DFT results

According to HISS, O_i near the a-HfO$_{2}$/a-SiO$_{2}$ interface (in SiO$_{2}$ (amorphous), d = 0.7 Å from interface 2, bonded neighbours 1 Hf + 1 Si and 2 Hf + 1 Si in charge states 0 and -2, respectively) (remark: one site in one model; the defect moves or rebonds away from this site; its depth differs with its charge; the same calculation in HSE06 missed its lab check) has a transition level above valence band of amorphous HfO2 (0/-2) of 2.40 eV.
At the r2SCAN level, an O vacancy near the interface of amorphous HfO2 on amorphous Al2O3 (3.0 Å into the amorphous HfO2 from interface 2, at a site bonded to 2 Hf) (remark: one site in one model; the same calculation in HSE06 missed its lab check) shows a transition level above valence band of amorphous HfO2 (+1/0) of 3.49 eV.